Simulation summary

formula & space group & system & functional & remark & WF [eV] & lab value \\
\hline
ordered Hf$_{0.5}$Zr$_{0.5}$C & P4/mmm, No. 123 & (110) slab, slab thickness = 7.0 Å & r2SCAN meta-GGA & - & 3.8 & - \\
AlB2-type CaGa$_2$ & - & (11-20) slab, slab thickness = 4.3 Å & r2SCAN meta-GGA & - & 3.5 & - \\
Ta$_2$NbGe$_6$ & - & (001) thin film, thickness ≈ 14 Å, indexed as {0001} in the underlying hexagonal cell, Ti substituted for the outermost Ta & DFT (PBE) & - & 4.1 & - \\
C$_2$Si & P3m1, No. 156 & (11-20) slab, slab thickness = 7.3 Å & DFT (PBEsol) & - & 4.9 & - \\
Sn$_3$Se$_2$Te & Immm, No. 71 & (100) slab, slab thickness = 6.5 Å & DFT (PBE) & - & 4.3 & - \\
BaCu$_2$As$_2$ & - & (101) thin film, roughly 8 angstroms thick, using the ordered phase's crystallographic axes & r2SCAN meta-GGA & doubtful & 4.5 & - \\
CrMoCN & P3m1, No. 156 & (11-20) slab, slab thickness = 8.4 Å & DFT (PBEsol) & doubtful & 4.3 & - \\
Li$_2$AgCd & - & (110) thin film, thickness: approx. 9 Å & DFT (PBEsol) & - & 3.8 & - \\
NbAsP & - & (100) film, about 8 Å thick (on the ordered crystal's own axes), with Si for the outermost As & DFT (PBEsol) & - & 4.0 & - \\
Co$_2$GaSn & P4/mmm, No. 123 & (110) slab, slab thickness = 4.3 Å & DFT (PBE) & - & 4.5 & - \\
Ni$_3$In$_2$Sb$_2$ & C2/m, No. 12 & (001) slab, slab thickness = 5.1 Å & DFT (PBE) & - & 4.3 & - \\
Ag & C2/m, No. 12 & (100) slab, slab thickness = 5.9 Å & DFT (PBE) & - & 4.1 & Ag (Fm-3m): work function 4.6 eV ((100) face) \\
TiRuSi & Pnma, No. 62 & (001) slab, slab thickness = 7.2 Å & DFT (PBE) & - & 3.6 & - \\
fluorite-type LaH2 & Fm-3m & (110) surface, 7.9 Å film & revPBE+D3(BJ) & - & 1.7 & - \\
FeCu$_3$ & P4/mmm, No. 123 & (110) slab, slab thickness = 7.2 Å & DFT (PBE) & - & 4.5 & - \\
SrMn$_2$As$_2$ & P-3m1, No. 164 & (11-20) slab, slab thickness = 4.0 Å & r2SCAN meta-GGA & not the ground state & 3.2 & - \\
HfVS4 & C2/m & sheet, 2 layers & r2SCAN meta-GGA & - & 6.2 & - \\
HfTiGa2As2 & C2 & (100) surface, 4.4 Å film & DFT (PBE) & - & 4.2 & - \\
ordered Sc$_{0.8}$Al$_{0.2}$N & C2/m, No. 12 & (100) slab, slab thickness = 4.5 Å & optB86b-vdW & - & 3.7 & - \\
NbSi$_2$ & - & (0001) thin film, thickness: approx. 13 Å & DFT (PBE) & - & 4.0 & - \\
rocksalt ZrN & Fm-3m, No. 225 & (110) slab, slab thickness = 6.5 Å & DFT (PBEsol) & - & 3.0 & ZrN (Fm-3m): work function 3.9 eV \\
GeS & - & $\mathrm{Al_{Ge}}$ center in a sheet, substitution level 1/16 & r2SCAN+rVV10 & - & 3.7 & - \\
C14 Laves phase ZrRu$_2$ & - & (10-10) slab, slab thickness = 8.9 Å & DFT (PBEsol) & - & 4.0 & - \\
ordered Hf$_{0.5}$Zr$_{0.5}$Se$_3$ & Pm, No. 6 & 2D slab, 2 monolayers & PBE+D3(BJ) & - & 5.2 & - \\